Calculated properties

## Al0.75Sc0.25N, layered hexagonal, buckling suppressed by constraint, Hf dopant on 6.25% and compensating V_cation on 2.08% of cation sites, on a wurtzite-phase (0001) template at +1% epitaxial strain, single quasirandom Al32Sc12Hf3N48 supercell
DFT (LDA) results
remark: not checked against measurements
unit-cell parameter a: 3.291 Å
lattice parameter c: 4.377 Å

## TiSi2 (titanium disilicide) (Cmcm, orthorhombic), argon interstitial, argon in its most stable position, adjacent to 2 Ti and 7 Si, with off-site displacement of host Si
DFT-r2SCAN results
lowest of the three local vibrational mode energies of Ar (host atoms fixed): 26 meV
second-lowest of the three local vibrational mode energies of Ar (host atoms fixed): 31 meV
highest Ar vibrational frequency ħω in the rigid-lattice approximation: 47 meV

## cleavage of SiH3Cl* into SiH3* + Cl* on a NiSi2(111) slab terminated by Si and pre-covered by 7.8 CO per nm², lateral cell area: 1.15 nm²
harmonic transition-state theory on rev-vdW-DF2 results
remark: this method missed its lab check on clean surfaces' barriers; the layer has a lower arrangement that the search missed; the surface itself rearranges; counts from the reactant's rearranged layer; the top may be too high, as its layer is in a higher form than the reactant's; the layer is metastable
log10 of the reactive uptake coefficient at 300 °C, excluding site blocking by the layer: -10.5

## clean Co(0001), C atom (bonded to H and 2 C, and to 2 Co of the surface) of intact adsorbed CoCp2, areal coverage of 1.19 per square nanometer
r²SCAN+rVV10 results
remark: partly dissociated, with a bond stretched by over 18%; at best metastable, as a reacted form is lower
C-H bond distance: 1.11 Å
bond distance R(C–C): 1.45 Å
shortest C–Co bond length to the surface: 2.21 Å
longest C–Co(surf) bond length: 2.31 Å
height along the surface normal, measured from the adsorbate-free slab's topmost heavy atom: 1.9 Å

## InGaZnO4 (P2/m), N on O's site next to N on O's site, Ga and Zn ordered in rows, charge +1, spin 1/2, on the O site with 2 Ga and 2 Zn at a mean 1.99 Å and the O site with 2 Ga and 2 Zn at a mean 1.99 Å, about C2h symmetry, nucleus: Ga with 5 O at 1.88 to 2.16 Å, 3.55 Å from the atom with the most spin, mean of 4 alike
r²SCAN on HSE06 geometries results
Voronoi spin population of the atom: 0.000 electrons

## a-InGaZnO (In:Ga:Zn = 1:4:1), Ga atom (bonded to 4 O; to 5 O without the defect; 2.95 Å from the defect) at an O vacancy (charge 0; the missing O was bonded to 2 Ga; nearest metals Ga at 1.7 Å, Ga at 1.7 Å, Zn at 2.7 Å, Ga at 2.9 Å and Zn at 3.1 Å)
HSE06 on r²SCAN geometries results
remark: such values missed their lab check; a learned potential made the glass
gallium-71 quadrupolar coupling C_Q: -30.7 MHz

## non-crystalline In-Zn oxide of metal composition In:Zn = 1:3, O vacancy holding one H (charge 0; with one electron trapped on metals)
HSE06 on r²SCAN geometries results
remark: not checked against measurements; a learned potential made the glass; such forms are almost never the stable ones; most sites may ionize in a larger cell; some sites aren't minima in HSE06
square root of the second central moment of the full In, Ga and H EPR hyperfine pattern (mean over 4 sites): 180.8 mT
rms width of the whole ESR spectrum from In, Ga and H hyperfine splittings (smallest of 4 sites): 13.7 mT
highest root-mean-square width of the overall ESR hyperfine envelope from In, Ga and H nuclei among 4 sites: 486.8 mT
1σ dispersion across 4 sites of the root-mean-square width of the complete electron paramagnetic resonance spectrum from In, Ga and H hyperfine couplings: 209.5 mT

## outward oxygen transport at the (100)-oriented tungsten surface, 1.2 O nm⁻², initial state: lowest-energy site 2.15–4.3 Å deep, final state: lowest-energy site ≤ 2.15 Å deep
rev-vdW-DF2 results
remark: this method missed its lab check
overall energy barrier without zero-point correction: 0.11 eV
ZPE-corrected barrier minus uncorrected barrier: -0.02 eV
ν0(300 °C): 6.8e+12 s⁻¹

## monoclinic hafnium(IV) oxide (P21/c, monoclinic), phosphorus on the oxygen site, Wyckoff position 4e, coordinated by 3 Hf and 1 O at an average distance of 2.19 Å
DD-RSH-CAM results
remark: this method missed its lab check
most positive stable charge: 7 e
lowest stable charge state: -3 e

## dissociation of adsorbed SiH3CH3 into SiH2CH3* and H* on Si-terminated MoSi2(112) (tetragonal phase) bearing 6.5 CH3 per nm², lateral cell area: 1.24 nm²
optB88-vdW//rev-vdW-DF2 results
remark: the same calculation in rev-vdW-DF2 missed its lab check on clean surfaces' barriers; the surface itself rearranges; an adsorbed state may be short-lived; the layer has a lower arrangement that the search missed; the barrier may be far too high, as the path may not begin at the reactant's lowest pose; counts from the reactant's rearranged layer; the top may be too high, as its layer is in a higher form than the reactant's; may include a further rebuilding of the surface; the barrier may be far too high, as the top wasn't joined to the reactant; no saddle, as the path falls straight to the products
energy of the highest point on the proposed reaction path with respect to the isolated adsorbed products: 0.99 eV

## gas-phase abstraction Mo((CH3)3CN)2(N(CH3)2)2 + H → Mo((CH3)3CN)2(CH3NCH2)(N(CH3)2) + H2
ωB97X-D3(BJ) results
activation entropy at 298 K and 1 bar relative to the separated reactants on the doublet surface: -99.0 J/(mol K)
zero-point energy correction to the activation enthalpy from separated reactants (doublet pathway): -5.0 kJ/mol

## H interstitial in 3:1:2 (In:Al:Zn) amorphous In-Al-Zn oxide, mean over samples, EF = Ec, versus ½H2
DFT-r2SCAN results
remark: a learned potential made the glass; not checked against measurements
ΔEf of the most stable configuration among the sites, q = +1: -1.25 eV
formation energy of the charge -1 defect at its most stable site, with only hydrides counted in the -1 state: 0.87 eV

## Pd adsorbed on free-standing monolayer 1T-HfSe2
DFT-HSE06 results
remark: such sites, shapes and spins missed their lab check
net atomic charge of Pd from Bader analysis, charge state +1: 0.16 e
N_↑ − N_↓ (q = 0): 0.0 μB
minimum Pd–Se distance for defect charge 0: 2.46 Å
h_Pd above the outer atomic plane (q = 0): 0.55 Å
net atomic charge of Pd from Bader analysis, charge state 0: -0.20 e

## Si-doped orthorhombic Pbcn Hf0.75Zr0.25O2 with 3.12% of cation sites doped, zero external stress, random alloy modelled by one Hf23Zr8SiO64 SQS
r²SCAN+rVV10 results
V per cation: 35.96 Å3

## hafnon (hafnium(IV) silicate), pair made of nitrogen on the oxygen site and phosphorus on the silicon site, charge 0, Cs symmetry, atom: the defect's N, with 1 P, 2 Hf and 2 O as neighbours
DFT-r2SCAN results
highest local vibrational mode (LVM) frequency with only this atom allowed to move: 1069 cm⁻¹
Einstein wavenumber along the intermediate principal axis (all other atoms fixed): 572 cm⁻¹
single-atom vibrational frequency in the softest direction with all other atoms frozen: 379 cm⁻¹

## non-crystalline In-Ga oxide of metal composition In:Ga = 1:5, Ga atom (with a share of the trapped electrons; neighbours O at 1.90, 1.90 and 1.91 Å; nearest metal In at 2.65 Å; 1.7 Å from the defect) at an O vacancy holding one H (charge -1; as H on metal; the missing O was bonded to 1 In and 2 Ga; nearest metals Ga at 1.7 Å, In at 1.8 Å, Ga at 2.2 Å, Ga at 3.2 Å and Ga at 3.3 Å)
HSE06 on r²SCAN geometries results
remark: such values missed their lab check; a learned potential made the glass; metals trap two of the electrons, and in HSE06 such forms are almost never as stable as charge +1; the sign means little, as η is near 1
gallium-71 quadrupolar coupling C_Q: -16.7 MHz
ηQ: 0.91

## rock salt ZnS with Mg on 8.33% of the cation sites, stress-free, one quasi-random Zn44Mg4S48 cell
r²SCAN+rVV10 results
effective coordination number around Zn: 5.8
mean bond distance of Zn to its bonded neighbours: 2.519 Å
effective coordination number around Mg: 6.0
mean bond distance of Mg to its bonded neighbours: 2.572 Å
effective coordination number around S: 5.8
mean bond distance of S to its bonded neighbours: 2.523 Å

## amorphous In-Ga-Zn oxide (In:Ga:Zn = 3:2:1), O atom (bonded to 2 In and 2 Ga; 3.94 Å from the defect) at an O vacancy (charge +2; the missing O was bonded to 1 In and 2 Ga; nearest metals In at 1.9 Å, Ga at 2.2 Å, Ga at 2.7 Å, Ga at 3.4 Å and Ga at 3.5 Å)
LAK on r²SCAN geometries results
remark: such values missed their lab check; a learned potential made the glass; includes a lasting rearrangement of the glass
¹⁷O quadrupole coupling C_Q (eQV_zz/h): 3.05 MHz

## gaseous MnCp(CO)2(N2), name: dicarbonyl(cyclopentadienyl)(dinitrogen)manganese
binary-encounter-Bethe (BEB) theory on Hartree-Fock orbitals with an ωB97M-V threshold results
remark: not checked against measurements
Maxwellian-averaged ionization rate coefficient at an electron temperature of 2 eV: 7e-16 m³/s
Maxwellian-averaged ionization rate coefficient at an electron temperature of 3 eV: 4.3e-15 m³/s
Maxwellian-averaged ionization rate coefficient at an electron temperature of 5 eV: 2.5e-14 m³/s
Maxwellian-averaged ionization rate coefficient at an electron temperature of 10 eV: 1.3e-13 m³/s

## h-BN (P63/mmc), B on N's site next to N on B's site, at the measured lattice, charge 0, C1 but nearly Cs symmetry, atom: the defect's N, with 2 B and 1 N as neighbours
DFT-r2SCAN results
largest principal self-force constant with all other atoms frozen: 87.0 eV/Å²
on-site force constant along the intermediate principal axis (all other atoms fixed): 39.1 eV/Å²
on-site IFC (softest axis, other atoms fixed): 6.62 eV/Å²

## SiHCl3 on the clean wurtzite ZnO(10-10) surface, adsorbed without dissociation, 0.75/nm²
RPBE-D3//r²SCAN+rVV10 results
remark: not checked against measurements; at best metastable, as a reacted form is lower in r2SCAN+rVV10
adsorption energy, defined as E(adsorbate/surface) − E(surface) − E(free adsorbate): -1.79 eV

## Si (elemental silicon), pair made of bismuth at a substitutional site and antimony at a substitutional site, μ_tot(q = +2) = 0 μB, μ_tot(q = +1) = 1 μB
DFT-HSE06 results
remark: the pair isn't bound at some charges; such values missed their lab check
Franck–Condon shift dFC in charge state +2, from the geometry of charge state +1: 0.03 eV
Huang-Rhys parameter for charge state +2, from the relaxed geometry of charge state +1: 2.2
1D effective phonon energy ħΩ, charge +2, +2/+1 CCD: 15 meV
Franck–Condon shift dFC in charge state +1, from the geometry of charge state +2: 0.03 eV
Huang-Rhys parameter for charge state +1, from the relaxed geometry of charge state +2: 2.0
1D effective phonon energy ħΩ, charge +1, +2/+1 CCD: 13 meV

## a-InGaZnO (In:Ga:Zn = 3:1:1), O atom (bonded to 3 In; 3.71 Å from the defect) at an O vacancy with one H 2.2 Å away (charge -1; as H on metal; the missing O was bonded to 4 In; the metals nearest to the vacant site are In at 1.8 Å, In at 2.0 Å, In at 2.4 Å, In at 2.6 Å and In at 3.7 Å)
DFT-r2SCAN results
remark: not checked against measurements; a learned potential made the glass; it may ionize in a larger cell; metals trap two of the electrons, and in HSE06 such forms are almost never as stable as charge +1; without the cell's charged background, about 0.2 eV higher per unit of positive charge; with the core hole its sign may differ
initial-state O 1s core-level binding energy shift relative to the O average in the defect-free film: -0.09 eV
initial-state chemical shift of the O 1s XPS binding energy from the same atom's defect-free value: -0.03 eV

## layered hexagonal (held flat) AlN with Sr on 8.33% of the cation sites and Ti on 8.33% of the cation sites, stress-free, one quasi-random Al40Sr4Ti4N48 cell
r²SCAN+rVV10 results
V per cation: 21.28 Å3
unit-cell c/a ratio: 1.273